Relaxed structures from a DFT study of these cases:
- S on Si's site with added H near the interface of pseudomorphic Si0.75Ge0.25 on Si(001)
- S on Si's site near the interface of pseudomorphic Si0.75Ge0.25 on Si(001)

They can include metastable forms and reference structures, such as a clean host or a free molecule. Learned potentials proposed many of the starting structures, and made any amorphous part.

A periodic cell (Ge30HSSi209, charge +1), relaxed in r2SCAN:
241
Lattice="12.174 0 0 0 12.174 0 0 0 32.9198" pbc="T T T"
Si 7.905 0.597 0.695
Si 11.553 1.853 0.701
Si 3.029 3.03 0.719
Si 6.672 4.284 0.698
Ge 10.335 5.473 0.721
Si 1.82 6.682 0.717
Si 5.459 7.92 0.714
Ge 9.112 9.133 0.72
Ge 0.619 10.308 0.7
Si 4.259 11.562 0.723
Ge 0.009 0.026 2.094
Si 3.656 1.215 2.087
Ge 7.307 2.443 2.089
Si 10.965 3.634 2.111
Si 2.404 4.85 2.068
Si 6.102 6.107 2.062
Si 9.748 7.309 2.124
Si 1.227 8.48 2.114
Si 4.853 9.737 2.093
Si 8.47 10.978 2.093
Ge 4.248 5.497 3.444
Si 7.91 6.711 3.441
Si 1.862 0.61 3.471
Si 5.468 1.798 3.465
Si 9.161 3.03 3.48
Si 0.602 4.275 3.464
Si 11.579 7.895 3.479
Si 3.038 9.136 3.471
Si 6.67 10.354 3.464
Ge 10.306 11.568 3.5
Si 6.092 0.005 4.841
Si 3.617 7.322 4.844
Si 7.301 8.52 4.792
Si 10.978 9.713 4.831
Si 2.47 10.976 4.828
Si 9.726 1.246 4.894
Ge 1.216 2.436 4.87
Ge 4.874 3.628 4.878
Ge 8.537 4.881 4.854
Si 0.01 6.08 4.857
Si 7.894 0.643 6.222
Si 10.389 5.467 6.249
Si 1.829 6.685 6.226
Ge 5.487 7.891 6.204
Ge 9.142 9.084 6.202
Ge 0.626 10.369 6.224
Si 4.267 11.618 6.202
Si 11.544 1.826 6.269
Si 3.038 3.052 6.284
Si 6.714 4.257 6.26
Si 0.012 0.031 7.643
Si 3.668 1.229 7.619
Si 7.316 2.445 7.616
Si 10.972 3.653 7.633
Si 2.441 4.882 7.622
Si 6.095 6.061 7.618
Si 9.736 7.254 7.614
Si 1.221 8.503 7.583
Ge 4.895 9.792 7.6
Ge 8.552 10.981 7.61
Si 1.848 0.633 8.989
Si 5.491 1.861 8.975
Si 9.143 3.033 8.988
Si 0.626 4.27 8.996
Si 4.279 5.455 8.979
Si 7.921 6.655 8.967
Ge 11.569 7.919 8.998
Ge 3.021 9.149 8.996
Si 6.727 10.364 8.997
Si 10.388 11.58 9.02
Si 8.513 4.849 10.34
Ge 6.142 0.039 10.372
Si 9.748 1.219 10.364
Si 1.268 2.459 10.354
Si 4.89 3.66 10.368
Si 0.045 6.082 10.377
Ge 3.68 7.276 10.401
Ge 7.337 8.511 10.365
Si 10.971 9.767 10.403
Si 2.401 10.991 10.371
Ge 11.605 1.805 11.74
Si 3.067 3.073 11.737
Si 6.721 4.259 11.734
Ge 10.342 5.514 11.725
Si 7.972 0.639 11.79
Si 1.83 6.679 11.781
Si 5.527 7.879 11.779
Si 9.156 9.166 11.771
Si 0.626 10.351 11.759
Ge 4.251 11.586 11.753
Si 3.646 1.266 13.115
Si 7.35 2.473 13.129
Si 2.469 4.873 13.139
Si 6.14 6.064 13.131
Si 9.723 7.343 13.129
Si 1.266 8.534 13.108
Si 8.553 10.976 13.148
Ge 10.976 3.669 13.17
Ge 4.922 9.718 13.168
Si 0.031 12.143 13.153
Si 1.863 0.612 14.473
Ge 5.499 1.839 14.511
Si 9.122 3.094 14.547
Si 0.664 4.268 14.516
Si 4.314 5.47 14.483
Si 7.938 6.708 14.519
Ge 11.58 7.955 14.492
Si 3.056 9.118 14.52
Si 10.374 11.562 14.512
Si 6.767 10.358 14.557
Si 3.733 7.293 15.834
Si 2.493 10.992 15.831
Ge 9.737 1.228 15.901
Ge 1.247 2.425 15.906
Si 4.889 3.685 15.907
Si 8.535 4.916 15.927
Ge 0.055 6.096 15.917
Si 7.363 8.514 15.915
Si 10.995 9.778 15.911
Si 6.112 12.164 15.908
Si 1.957 6.699 17.218
Si 0.683 10.423 17.187
Si 7.899 0.606 17.292
Si 11.573 1.826 17.302
Si 3.085 3.064 17.29
Si 6.706 4.275 17.275
Si 10.38 5.477 17.314
Si 5.512 7.923 17.252
Si 9.191 9.152 17.298
Si 4.28 11.575 17.253
Si 1.476 8.621 18.433
Si 3.669 1.222 18.632
Si 7.293 2.437 18.64
Si 2.436 4.888 18.638
Si 6.028 6.077 18.628
Si 4.931 9.762 18.614
Si 8.527 10.961 18.647
Si 0.035 12.167 18.633
Si 10.932 3.633 18.66
Si 9.604 7.26 18.664
H 0.318 8.223 19.243
Si 1.832 0.641 19.998
Si 5.475 1.827 20.01
Si 9.113 3.007 20.018
Si 0.582 4.297 19.976
Si 4.232 5.474 20.018
Si 7.808 6.655 20.031
Si 3.125 9.176 19.977
Si 6.716 10.353 20.01
Si 10.373 11.527 19.974
S 10.85 7.672 20.543
Si 3.631 7.323 21.345
Si 2.433 10.969 21.343
Si 9.733 1.17 21.377
Si 1.193 2.465 21.369
Si 4.849 3.647 21.372
Si 8.488 4.832 21.381
Si 7.263 8.517 21.382
Si 6.075 12.171 21.369
Si 12.094 6 21.48
Si 10.844 9.759 21.477
Si 7.892 0.595 22.741
Si 11.547 1.814 22.728
Si 3.021 3.046 22.73
Si 6.663 4.247 22.747
Si 1.798 6.736 22.712
Si 5.438 7.912 22.742
Si 0.615 10.308 22.706
Si 4.242 11.566 22.731
Si 10.272 5.407 22.814
Si 9.033 9.135 22.816
Si 3.623 1.215 24.09
Si 7.278 2.42 24.101
Si 10.918 3.593 24.144
Si 2.389 4.873 24.072
Si 6.057 6.083 24.096
Si 9.703 7.288 24.126
Si 1.189 8.517 24.117
Si 4.838 9.742 24.099
Si 12.141 12.146 24.071
Si 8.46 10.973 24.151
Si 1.796 0.59 25.442
Si 4.221 5.48 25.444
Si 5.447 1.816 25.457
Si 9.086 3.011 25.489
Si 0.582 4.253 25.459
Si 7.874 6.683 25.476
Si 11.534 7.903 25.471
Si 3.021 9.13 25.464
Si 6.641 10.346 25.49
Si 10.324 11.556 25.464
Si 6.045 0.001 26.838
Si 9.715 1.197 26.842
Si 1.195 2.422 26.81
Si 4.837 3.649 26.805
Si 8.491 4.854 26.83
Si 12.15 6.076 26.826
Si 3.627 7.3 26.817
Si 7.276 8.515 26.831
Si 10.933 9.734 26.827
Si 2.409 10.955 26.821
Si 7.882 0.593 28.191
Si 11.548 1.825 28.184
Si 3.022 3.033 28.173
Si 6.66 4.251 28.18
Si 10.321 5.467 28.183
Si 1.805 6.691 28.179
Si 5.451 7.902 28.181
Si 9.106 9.126 28.185
Si 0.588 10.344 28.182
Si 4.226 11.564 28.194
Si 7.277 2.426 29.543
Si 10.94 3.648 29.549
Si 2.418 4.864 29.534
Si 6.058 6.077 29.541
Si 9.716 7.296 29.538
Si 1.203 8.519 29.54
Si 4.85 9.73 29.537
Si 12.162 12.172 29.541
Si 3.63 1.219 29.55
Si 8.5 10.95 29.551
Si 1.809 0.607 30.908
Si 5.457 1.822 30.913
Si 9.107 3.036 30.9
Si 0.6 4.261 30.901
Si 4.237 5.472 30.907
Si 7.886 6.691 30.893
Si 11.547 7.904 30.888
Si 3.035 9.12 30.901
Si 6.671 10.341 30.902
Si 10.335 11.569 30.897
Si 8.485 4.863 32.247
Si 10.943 9.733 32.231
Si 9.73 1.217 32.267
Si 1.207 2.437 32.266
Si 4.846 3.65 32.274
Si 0.008 6.095 32.254
Si 3.637 7.299 32.275
Si 7.264 8.509 32.253
Si 2.46 10.958 32.251
Si 6.074 12.167 32.269

A periodic cell (Ge30HSSi209, net moment 1 μB), relaxed in r2SCAN:
241
Lattice="12.174 0 0 0 12.174 0 0 0 32.9198" pbc="T T T"
Si 7.92 0.611 0.689
Si 11.566 1.866 0.697
Si 3.042 3.044 0.714
Si 6.685 4.298 0.693
Ge 10.349 5.488 0.717
Si 1.835 6.697 0.712
Si 5.477 7.939 0.709
Ge 9.127 9.147 0.714
Ge 0.634 10.321 0.693
Si 4.274 11.577 0.717
Ge 0.018 0.036 2.088
Si 3.665 1.226 2.081
Ge 7.315 2.454 2.084
Si 10.973 3.645 2.107
Si 2.412 4.861 2.063
Si 6.111 6.119 2.057
Si 9.756 7.32 2.12
Si 1.236 8.492 2.109
Si 4.863 9.75 2.089
Si 8.479 10.989 2.088
Ge 4.255 5.503 3.438
Si 7.918 6.717 3.437
Si 1.87 0.616 3.466
Si 5.476 1.804 3.461
Si 9.168 3.037 3.477
Si 0.609 4.282 3.459
Si 11.587 7.902 3.475
Si 3.047 9.142 3.465
Si 6.678 10.36 3.461
Ge 10.314 11.574 3.495
Si 6.096 0.008 4.837
Si 3.618 7.323 4.838
Si 7.302 8.521 4.789
Si 10.98 9.715 4.827
Si 2.473 10.979 4.822
Si 9.729 1.248 4.89
Ge 1.218 2.44 4.865
Ge 4.876 3.632 4.874
Ge 8.539 4.884 4.852
Si 0.011 6.083 4.855
Si 7.897 0.641 6.218
Si 10.39 5.466 6.248
Si 1.83 6.684 6.222
Ge 5.487 7.883 6.2
Ge 9.143 9.081 6.199
Ge 0.628 10.367 6.219
Si 4.27 11.615 6.196
Si 11.545 1.826 6.265
Si 3.038 3.05 6.279
Si 6.715 4.254 6.259
Si 0.009 0.026 7.636
Si 3.665 1.224 7.612
Si 7.313 2.439 7.613
Si 10.969 3.649 7.631
Si 2.437 4.878 7.618
Si 6.088 6.052 7.62
Si 9.73 7.249 7.614
Si 1.216 8.499 7.579
Ge 4.888 9.783 7.591
Ge 8.546 10.974 7.607
Si 1.845 0.623 8.982
Si 5.486 1.85 8.97
Si 9.139 3.024 8.985
Si 0.624 4.262 8.994
Si 4.27 5.441 8.982
Si 7.913 6.645 8.968
Ge 11.564 7.911 8.996
Ge 3.015 9.141 8.993
Si 6.718 10.347 8.988
Si 10.385 11.568 9.013
Si 1.264 2.445 10.348
Si 8.502 4.835 10.339
Ge 6.121 0.016 10.359
Si 9.741 1.203 10.356
Si 4.876 3.638 10.372
Si 0.035 6.07 10.377
Ge 3.668 7.265 10.398
Ge 7.322 8.499 10.367
Si 10.962 9.756 10.402
Si 2.389 10.981 10.368
Ge 11.602 1.784 11.729
Si 3.057 3.038 11.749
Si 6.706 4.242 11.732
Ge 10.331 5.498 11.724
Si 7.955 0.607 11.765
Si 1.82 6.664 11.782
Si 5.507 7.868 11.783
Si 9.146 9.15 11.768
Si 0.618 10.334 11.759
Ge 4.234 11.571 11.755
Si 3.617 1.225 13.146
Si 7.323 2.426 13.097
Si 2.463 4.85 13.13
Si 6.121 6.051 13.129
Si 9.709 7.326 13.128
Si 1.252 8.516 13.113
Si 8.536 10.959 13.14
Ge 10.966 3.642 13.155
Ge 4.893 9.706 13.176
Si 0.02 12.126 13.15
Si 1.832 0.551 14.516
Ge 5.488 1.813 14.516
Si 9.096 3.032 14.495
Si 0.66 4.235 14.496
Si 4.299 5.449 14.486
Si 7.919 6.692 14.515
Ge 11.567 7.93 14.494
Si 3.032 9.093 14.542
Si 6.747 10.343 14.547
Si 10.36 11.547 14.499
Si 8.502 4.84 15.85
Ge 9.723 1.204 15.897
Ge 1.237 2.403 15.908
Si 4.886 3.667 15.908
Ge 0.037 6.049 15.897
Si 3.719 7.269 15.851
Si 7.34 8.511 15.911
Si 10.953 9.762 15.899
Si 2.43 10.914 15.912
Si 6.091 12.137 15.916
Si 10.32 5.392 17.208
Si 1.935 6.646 17.219
Si 7.886 0.587 17.296
Si 11.563 1.806 17.3
Si 3.089 3.035 17.283
Si 6.711 4.267 17.265
Si 5.501 7.911 17.26
Si 9.162 9.146 17.284
Si 0.583 10.34 17.286
Si 4.254 11.541 17.266
Si 9.702 7.22 18.512
Si 1.319 8.473 18.519
Si 3.67 1.2 18.635
Si 7.305 2.44 18.637
Si 10.96 3.637 18.644
Si 2.477 4.853 18.643
Si 6.135 6.103 18.634
Si 4.842 9.719 18.635
Si 8.514 10.954 18.666
Si 12.167 12.162 18.665
S 11.809 7.22 19.461
Si 1.845 0.581 19.995
Si 5.484 1.831 20.005
Si 9.118 3.081 20.004
Si 0.653 4.18 19.989
Si 4.298 5.483 20.002
Si 7.956 6.738 20.019
Si 3.014 9.112 20.025
Si 6.673 10.35 20.008
Si 10.311 11.65 20.026
H 11.258 8.846 20.713
Si 6.088 0.011 21.37
Si 9.718 1.286 21.383
Si 1.242 2.389 21.369
Si 4.881 3.658 21.367
Si 8.516 4.899 21.366
Si 0.064 5.955 21.379
Si 3.672 7.301 21.367
Si 7.316 8.556 21.381
Si 2.428 10.952 21.38
Si 10.876 9.989 21.555
Si 7.903 0.636 22.74
Si 11.567 1.859 22.732
Si 3.047 3.062 22.724
Si 6.697 4.282 22.732
Si 10.343 5.533 22.706
Si 1.827 6.741 22.713
Si 5.487 7.931 22.731
Si 4.258 11.582 22.729
Si 9.078 9.201 22.803
Si 0.62 10.436 22.799
Si 0.007 0.073 24.144
Si 3.655 1.242 24.093
Si 7.303 2.463 24.098
Si 10.965 3.702 24.073
Si 2.425 4.898 24.073
Si 6.089 6.108 24.093
Si 9.739 7.348 24.091
Si 1.206 8.559 24.091
Si 4.869 9.761 24.092
Si 8.485 11.013 24.149
Si 9.138 3.074 25.445
Si 0.61 4.296 25.448
Si 4.255 5.502 25.444
Si 3.041 9.153 25.448
Si 1.839 0.663 25.482
Si 5.478 1.851 25.457
Si 7.917 6.715 25.451
Si 11.564 7.94 25.457
Si 6.668 10.381 25.485
Si 10.344 11.601 25.475
Si 6.07 0.033 26.834
Si 9.74 1.256 26.825
Si 1.224 2.484 26.83
Si 4.866 3.679 26.81
Si 8.522 4.889 26.814
Si 0 6.114 26.817
Si 3.652 7.327 26.807
Si 7.307 8.542 26.814
Si 10.957 9.766 26.82
Si 2.436 10.984 26.813
Si 7.91 0.635 28.178
Si 11.571 1.859 28.182
Si 3.051 3.079 28.185
Si 6.694 4.278 28.171
Si 10.348 5.496 28.174
Si 1.83 6.722 28.172
Si 5.48 7.927 28.166
Si 9.131 9.152 28.176
Si 0.613 10.372 28.174
Si 4.25 11.59 28.188
Si 0.007 0.025 29.532
Si 3.647 1.246 29.545
Si 7.299 2.455 29.54
Si 10.958 3.678 29.547
Si 2.441 4.902 29.54
Si 6.082 6.102 29.532
Si 9.736 7.321 29.531
Si 1.224 8.547 29.534
Si 4.875 9.753 29.527
Si 8.523 10.981 29.536
Si 1.827 0.629 30.902
Si 5.476 1.845 30.907
Si 9.127 3.058 30.898
Si 0.619 4.285 30.899
Si 4.263 5.5 30.907
Si 7.906 6.712 30.887
Si 11.568 7.925 30.881
Si 3.058 9.142 30.894
Si 6.695 10.366 30.892
Si 10.355 11.591 30.889
Si 8.499 4.883 32.243
Si 7.28 8.531 32.245
Si 10.958 9.752 32.223
Si 2.477 10.977 32.244
Si 6.09 0.012 32.261
Si 9.746 1.234 32.262
Si 1.221 2.456 32.261
Si 4.86 3.67 32.269
Si 0.023 6.115 32.251
Si 3.655 7.322 32.273

A periodic cell (Ge30HSSi209, net moment 1 μB), relaxed in r2SCAN:
241
Lattice="12.174 0 0 0 12.174 0 0 0 32.9198" pbc="T T T"
Si 7.923 0.595 0.695
Si 11.573 1.85 0.701
Si 3.046 3.029 0.716
Si 6.688 4.283 0.696
Ge 10.351 5.472 0.72
Si 1.836 6.681 0.714
Si 5.476 7.921 0.714
Ge 9.128 9.131 0.721
Ge 0.637 10.305 0.698
Si 4.277 11.561 0.722
Ge 0.022 0.023 2.094
Si 3.667 1.214 2.086
Ge 7.317 2.442 2.088
Si 10.976 3.632 2.11
Si 2.415 4.849 2.066
Si 6.113 6.106 2.061
Si 9.758 7.307 2.124
Si 1.238 8.478 2.113
Si 4.865 9.736 2.093
Si 8.482 10.977 2.094
Ge 4.255 5.499 3.442
Si 7.917 6.712 3.441
Si 1.871 0.612 3.472
Si 5.476 1.8 3.465
Si 9.168 3.033 3.479
Si 0.61 4.278 3.463
Si 11.587 7.897 3.479
Si 3.046 9.138 3.47
Si 6.678 10.356 3.465
Ge 10.314 11.57 3.501
Si 6.095 0.007 4.842
Si 3.619 7.323 4.843
Si 7.303 8.521 4.793
Si 10.98 9.713 4.832
Si 2.472 10.977 4.828
Si 9.726 1.248 4.894
Ge 1.216 2.439 4.87
Ge 4.875 3.63 4.877
Ge 8.538 4.882 4.855
Si 0.011 6.082 4.858
Si 7.894 0.648 6.223
Si 1.828 6.692 6.225
Ge 5.487 7.894 6.205
Ge 9.141 9.088 6.204
Ge 0.625 10.376 6.224
Si 4.267 11.622 6.202
Si 11.539 1.835 6.269
Si 3.035 3.058 6.282
Si 6.712 4.261 6.261
Si 10.387 5.474 6.251
Si 0.002 0.038 7.639
Si 3.66 1.235 7.617
Si 7.308 2.449 7.617
Si 10.962 3.661 7.636
Si 2.434 4.888 7.621
Si 6.087 6.065 7.621
Si 9.728 7.258 7.618
Si 1.215 8.508 7.583
Ge 4.888 9.795 7.599
Ge 8.543 10.984 7.613
Si 1.834 0.646 8.983
Si 5.48 1.868 8.975
Si 9.128 3.046 8.992
Si 0.616 4.282 8.996
Si 4.267 5.462 8.981
Si 7.909 6.662 8.972
Ge 11.559 7.929 9
Ge 3.011 9.157 8.997
Si 6.715 10.369 9
Si 10.378 11.589 9.02
Ge 6.12 0.043 10.371
Si 9.732 1.229 10.36
Si 1.256 2.471 10.352
Si 4.875 3.664 10.37
Si 8.49 4.858 10.352
Si 0.029 6.091 10.381
Ge 3.663 7.282 10.402
Ge 7.318 8.516 10.371
Si 10.955 9.776 10.406
Si 2.376 11.003 10.362
Ge 11.59 1.819 11.732
Si 3.052 3.084 11.741
Si 6.689 4.274 11.75
Ge 10.323 5.526 11.73
Ge 4.215 11.602 11.746
Si 7.951 0.654 11.781
Si 1.812 6.692 11.786
Si 5.502 7.888 11.787
Si 9.138 9.178 11.772
Si 0.609 10.362 11.761
Si 3.622 1.276 13.123
Si 7.328 2.478 13.13
Si 2.453 4.885 13.14
Si 9.696 7.354 13.133
Si 1.24 8.543 13.115
Si 8.525 10.994 13.138
Si 0.012 12.161 13.145
Ge 10.958 3.677 13.167
Si 6.095 6.077 13.155
Ge 4.865 9.732 13.156
Si 1.836 0.622 14.48
Ge 5.475 1.857 14.52
Si 9.101 3.105 14.541
Si 0.652 4.274 14.506
Si 4.26 5.501 14.526
Si 7.905 6.723 14.521
Ge 11.552 7.97 14.496
Si 3.018 9.125 14.543
Si 6.706 10.395 14.514
Si 10.35 11.587 14.496
Si 2.452 10.998 15.848
Si 6.08 0.002 15.913
Ge 9.722 1.244 15.904
Ge 1.235 2.443 15.91
Si 4.876 3.706 15.919
Si 8.527 4.927 15.923
Ge 0.022 6.089 15.905
Si 3.642 7.314 15.916
Si 7.263 8.557 15.853
Si 10.937 9.802 15.897
Si 9.067 9.194 17.197
Si 0.623 10.44 17.195
Si 7.876 0.623 17.29
Si 11.561 1.858 17.305
Si 3.081 3.07 17.296
Si 6.706 4.297 17.276
Si 10.364 5.496 17.311
Si 1.842 6.693 17.314
Si 5.475 7.934 17.263
Si 4.248 11.572 17.262
Si 9.656 7.378 18.529
Si 1.275 8.624 18.511
Si 12.172 0.022 18.642
Si 3.663 1.222 18.64
Si 7.298 2.462 18.64
Si 6.122 6.122 18.641
Si 4.83 9.738 18.634
Si 8.49 10.972 18.637
Si 10.965 3.671 18.676
Si 2.456 4.871 18.678
S 11.34 8.615 19.473
Si 1.844 0.578 20.001
Si 5.484 1.83 20.009
Si 9.117 3.079 20.007
Si 0.652 4.182 20.032
Si 4.296 5.483 20.016
Si 7.953 6.733 20.029
Si 3.013 9.105 20.023
Si 6.668 10.351 20.001
Si 10.307 11.654 19.99
H 11.88 6.985 20.717
Si 6.087 0.001 21.369
Si 9.721 1.269 21.375
Si 1.245 2.37 21.385
Si 4.881 3.648 21.377
Si 8.536 4.888 21.383
Si 3.647 7.28 21.382
Si 7.289 8.536 21.373
Si 10.895 9.879 21.381
Si 2.449 10.94 21.371
Si 0.088 5.843 21.561
Si 7.917 0.598 22.731
Si 11.57 1.8 22.735
Si 3.061 3.023 22.741
Si 6.709 4.254 22.735
Si 5.475 7.903 22.736
Si 9.134 9.095 22.72
Si 0.62 10.301 22.708
Si 4.27 11.553 22.734
Si 10.344 5.399 22.804
Si 1.886 6.635 22.805
Si 3.663 1.198 24.101
Si 7.311 2.418 24.099
Si 10.956 3.587 24.148
Si 2.48 4.822 24.149
Si 6.095 6.074 24.098
Si 9.758 7.276 24.096
Si 1.225 8.487 24.095
Si 4.876 9.728 24.096
Si 8.539 10.938 24.082
Si 12.172 12.133 24.077
Si 1.827 0.586 25.447
Si 5.487 1.808 25.461
Si 9.126 2.998 25.488
Si 0.621 4.236 25.476
Si 4.296 5.451 25.488
Si 7.925 6.682 25.455
Si 11.574 7.895 25.461
Si 3.048 9.12 25.452
Si 6.708 10.331 25.451
Si 10.355 11.54 25.456
Si 9.743 1.18 26.838
Si 1.226 2.408 26.825
Si 4.894 3.626 26.837
Si 8.529 4.85 26.82
Si 0.008 6.069 26.824
Si 3.66 7.292 26.814
Si 7.315 8.507 26.815
Si 10.965 9.721 26.821
Si 2.442 10.944 26.815
Si 6.097 12.154 26.817
Si 7.914 0.582 28.19
Si 11.574 1.808 28.186
Si 3.055 3.026 28.181
Si 6.711 4.241 28.192
Si 10.353 5.46 28.18
Si 1.837 6.686 28.177
Si 5.487 7.9 28.171
Si 9.137 9.117 28.18
Si 0.619 10.336 28.176
Si 4.267 11.554 28.176
Si 3.663 1.206 29.545
Si 7.314 2.414 29.549
Si 10.965 3.638 29.546
Si 2.446 4.859 29.535
Si 6.087 6.074 29.537
Si 9.741 7.287 29.535
Si 1.23 8.513 29.538
Si 4.881 9.725 29.531
Si 8.528 10.938 29.549
Si 0.014 12.159 29.542
Si 1.837 0.599 30.904
Si 5.484 1.817 30.912
Si 9.137 3.028 30.906
Si 0.624 4.255 30.898
Si 4.264 5.471 30.905
Si 7.91 6.688 30.893
Si 11.571 7.899 30.886
Si 3.061 9.118 30.896
Si 6.696 10.337 30.901
Si 10.359 11.561 30.898
Si 8.504 4.858 32.246
Si 10.962 9.726 32.231
Si 2.482 10.952 32.249
Si 9.754 1.208 32.27
Si 1.229 2.43 32.262
Si 4.866 3.646 32.27
Si 0.027 6.089 32.252
Si 3.658 7.297 32.272
Si 7.283 8.506 32.253
Si 6.096 12.163 32.268
